First-principles data

- chalcopyrite ZnGeAs2 [I-42d], Bi substituting for Ge, 1 in 8: N12 energy of substitution 1.25 eV
- PuGa6 [P4/nbm], aluminum dopant on a gallium site (AlGa) (5-fold site), substitution level 1/24: LDA (remark: not the ground state; doubtful: it includes the strain energy of another functional's geometry) energy of substitution 0.25 eV
- Zr2CrIr2CuAl2 [P-4m2], Pt substituting for Ir (site 2 of 2), 1 in 8: r2SCAN+rVV10 (remark: doubtful: it includes the strain energy of another functional's geometry) energy of substitution -0.08 eV
- GaB5P6 [P1], mercury dopant on a boron site (HgB) (site 3 of 5), substitution level 1/10: HSE06 energy of substitution 3.51 eV
- MgTl2SnTe4 [I-42m], gallium dopant on a tin site (GaSn), substitution level 1/4: rev-vdW-DF2 (remark: doubtful: it includes the strain energy of another functional's geometry) energy of substitution 0.16 eV
- CuTi2Te4 [I41/amd], tin dopant on a titanium site (SnTi), substitution level 1/8: PBEsol energy of substitution 1.17 eV
- Ca3Au4Sn [R-3m], platinum dopant on a gold site (PtAu) (14-fold site), substitution level 1/16: SCAN+rVV10 (remark: doubtful: it includes the strain energy of another functional's geometry) energy of substitution 0.03 eV
- Sr2Rh5Sb4 [Fmmm], germanium dopant on an antimony site (GeSb), substitution level 1/12: PBEsol energy of substitution -0.42 eV
- Hf3TiN4 [C2/m], boron dopant on a nitrogen site (BN) (site 1 of 5), substitution level 1/24: BEEF-vdW (remark: doubtful: it includes the strain energy of another functional's geometry) energy of substitution 1.90 eV
- ZrCu5 [P6/mmm], molybdenum dopant on a zirconium site (MoZr), substitution level 1/6: PBEsol energy of substitution 2.73 eV
- Cd2ZnTe3 [P1], arsenic dopant on a tellurium site (AsTe) (site 6 of 6), substitution level 1/12: HSE06 (remark: doubtful: it includes the strain energy of another functional's geometry) energy of substitution 1.81 eV
- Ca2Au3InAl4 [P-4m2], Ge substituting for In, 1 in 4: OFR2 (remark: doubtful: it includes the strain energy of another functional's geometry) energy of substitution -0.12 eV
- KAs2 [C2/m], barium dopant on a potassium site (BaK), substitution level 1/12: PET-MAD-S 1.6 (machine-learned potential) energy of substitution -0.94 eV
- Hf2Pt2Se5Te3 [Pm], antimony dopant on a selenium site (SbSe) (site 3 of 5), substitution level 1/10: PET-OMat-S (machine-learned potential) (remark: doubtful: it includes the strain energy of another functional's geometry) energy of substitution 1.71 eV
- Sn4GeS4Se [Cm], aluminum dopant on a tin site (AlSn) (site 1 of 4), substitution level 1/12: PBEsol energy of substitution -0.17 eV
- La4SnAsS2 [P2/m], lead dopant on an arsenic site (PbAs), substitution level 1/4: r2SCAN+SOC (remark: doubtful: it includes the strain energy of another functional's geometry) energy of substitution 2.30 eV
- Ta2Nb2MoSe10 [Cm], Sb substituting for Se (site 8 of 10), 1 in 30: PET-OMat-S (machine-learned potential) (remark: doubtful: it includes the strain energy of another functional's geometry) energy of substitution 1.87 eV
- U2Co2In [P4/mbm], zirconium dopant on a uranium site (ZrU), substitution level 1/12: r2SCAN energy of substitution -1.24 eV
- Ta3Sn [Pm-3n], Si substituting for Sn, 1 in 8: r2SCAN energy of substitution -0.82 eV
- Pb5Sn2Se2Te5 [Cm], Al substituting for Sn (next to 3 Se and 3 Te), 1 in 6: r2SCAN energy of substitution 0.41 eV
- SrCuInS3 [Cmcm], iodine dopant on a sulfur site (IS) (5-fold site), substitution level 1/18: AM05 (remark: doubtful: it includes the strain energy of another functional's geometry) energy of substitution 0.68 eV
- cubic Laves phase YCo2 [Fd-3m], Hf substituting for Y, 1 in 8: PBEsol energy of substitution -0.42 eV
- Hf2Zr3S7Se3, Sn substituting for Hf (next to 2 S and 4 Se) in a sheet, 1 in 4: PBEsol (remark: doubtful: it relaxed to a cell whose proportions differ from the given one's by over 8%) energy of substitution 3.63 eV
- InAlPSb [Pmc21], tin dopant on an antimony site (SnSb), substitution level 1/8: PET-MAD-S 1.6 (machine-learned potential) energy of substitution 0.78 eV